First-principles data

GW (G0W0 from PBE) predicts that marshite (CuI) has a calculated band-gap energy of 2.15 eV. Experiment gives it a band gap of 3.06 eV (sphalerite, 298 K).
B1WC predicts that barytocalcite BaCaC2O6 has a calculated band-gap energy of 6.46 eV.
GGA-PBEsol gives Nb2CuSi2 in #71 a calculated band-gap energy of 0.00 eV.
HSE06 hybrid DFT gives Ag2Hg2P2Se7S in #1 a calculated band-gap energy of 1.85 eV.
HSE06 hybrid DFT predicts that KAlO2 in Pna21 has a calculated band-gap energy of 5.59 eV.
HSE06 hybrid DFT predicts that BaAl2S4 in Ama2 has a calculated band-gap energy of 4.45 eV. Experiment gives BaAl2S4 (cubic, Pa-3) a band gap of 4.1 eV.
N12-SX gives D03 Cu3Al a calculated band-gap energy of 0.00 eV.
rMS-RPBEl predicts that Ti6Ga2C in #123 (-2% uniaxial strain along [001]) has a calculated band-gap energy of 0.00 eV.
SG4 gives BaCuAlSi2 in #119 (+1.6% uniaxial strain along [001], other dimensions held) a calculated band-gap energy of 0.00 eV.
HSE06 hybrid DFT gives Cd2AgInS4 in #8 (on the lattice of Mg2AgInS4) a calculated band-gap energy of 1.39 eV.
SCAN predicts that CuPN2 in I-42d has a calculated band-gap energy of 2.13 eV.
GGA-PBEsol gives B4 MgSe (+1.5% uniaxial strain along [1-100]) a calculated band-gap energy of 2.46 eV. As measured, unstrained MgSe (zinc blende, F-43m) has a band gap of 4.05 eV (300 K).
HISS predicts that GaNbO4 in #63 (on the lattice of LuNbO4) has a calculated band-gap energy of 5.43 eV.
HISS gives MoTi3C2Si2 in #25 a calculated band-gap energy of 0.00 eV.
SCAN+rVV10 predicts that ScAlN2 in #166 (-2.4% uniaxial strain along [11-20], other dimensions held) has a calculated band-gap energy of 1.05 eV.
RS-DDH predicts that NaRbTe in F-43m has a calculated band-gap energy of 3.33 eV.